Simulation summary

Within HSE06, Tl substituting for Cd (site 4 of 4) in Cd4Zn4SSe7 [Pm] (1 in 8) (remark: doubtful: it includes the strain energy of another functional's geometry) is found to have a ΔE_sub of 1.7 eV.

O substituting for B in Cr23C6-type Fe23B6 [Fm-3m] (1 in 6) was studied in LDA (remark: doubtful: it includes the strain energy of another functional's geometry), where its ΔE_sub equals 0.4 eV.

The point defect Ge_{As} (site 1 of 3) in Ga4In2As5Sb [C2] (1 in 10) was studied in PBEsol (remark: doubtful: it relaxed to a cell whose proportions differ from the given one's by over 8%), where its ΔE_sub equals 1.0 eV.

The point defect Cd_{Zn} in GaZnCuSe3 [Cm] (1 in 6) was studied in rev-vdW-DF2 (remark: doubtful: it includes the strain energy of another functional's geometry), where its ΔE_sub equals 0.3 eV.

The point defect Zn_{In} (site 2 of 2) in In3ZrSc12 [P4/mmm] (1 in 6) was studied in PBEsol, where its ΔE_sub equals 0.9 eV.

The point defect Zn_{Mo} (site 1 of 2) in MoN [P31c] (1 in 24) was studied in PET-OMat-S (machine-learned potential), where its ΔE_sub equals 1.8 eV.

Within MS-B86bl, the point defect Bi_{W} (next to 1 S and 5 Se) in W3TaS3Se5 [P1] (1 in 6) (remark: doubtful: it includes the strain energy of another functional's geometry) is found to have a ΔE_sub of 5.0 eV.

Within AM05, Al substituting for Mo in scheelite-type SrMoO4 [I41/a] (1 in 4) (remark: doubtful: it includes the strain energy of another functional's geometry) is found to have a ΔE_sub of 5.9 eV.